Computed values

Sc$_5$NO$_5$ (C2/m, No. 12), neutral vacancy on the scandium sublattice (V$_{\mathrm{Sc}}$) (site 3 of 3), 33-atom cell / r2SCAN / average nearest-neighbor outward relaxation at the defect site 0.135 Å / maximum displacement of a host atom from its unrelaxed position 0.250 Å
La$_6$PtZn$_5$ (C2/m, No. 12), neutral vacancy on the zinc sublattice (V$_{\mathrm{Zn}}$) (next to 8 La, 2 Pt and 4 Zn), 36-atom cell / r2SCAN / average nearest-neighbor outward relaxation at the defect site -0.002 Å / maximum displacement of a host atom from its unrelaxed position 0.104 Å
Ga$_3$Al$_4$N$_7$ (C2/m, No. 12), neutral vacancy on the aluminum sublattice (V$_{\mathrm{Al}}$) (site 2 of 2), 42-atom cell / r2SCAN / average nearest-neighbor outward relaxation at the defect site 0.156 Å / maximum displacement of a host atom from its unrelaxed position 0.184 Å
Sr2MnSi2O7 (P-421m), neutral Sr-on-Mn antisite, 48-atom cell / HSE06 / average nearest-neighbor outward relaxation at the defect site 0.268 Å / maximum displacement of a host atom from its unrelaxed position 0.304 Å
MgPt$_6$Al (P4/mmm, No. 123), neutral platinum antisite on the aluminum site (Pt$_{\mathrm{Al}}$), 32-atom cell / r2SCAN / average nearest-neighbor outward relaxation at the defect site 0.024 Å / maximum displacement of a host atom from its unrelaxed position 0.026 Å
Sc$_2$HfN$_2$ (R$\bar{3}$m, No. 166), neutral vacancy on the scandium sublattice (V$_{\mathrm{Sc}}$), 35-atom cell / r2SCAN / average nearest-neighbor outward relaxation at the defect site 0.094 Å / maximum displacement of a host atom from its unrelaxed position 0.094 Å
W$_3$MoS$_4$Se$_2$Te$_2$ (P3m1, No. 156), neutral vacancy on the molybdenum sublattice (V$_{\mathrm{Mo}}$), 48-atom cell / r²SCAN+D3(BJ) / average nearest-neighbor outward relaxation at the defect site 0.047 Å / maximum displacement of a host atom from its unrelaxed position 0.072 Å
BaAuGa (P2$_1$3, No. 198), neutral vacancy on the barium sublattice (V$_{\mathrm{Ba}}$), 24-atom cell / PBEsol / average nearest-neighbor outward relaxation at the defect site -0.017 Å / maximum displacement of a host atom from its unrelaxed position 0.195 Å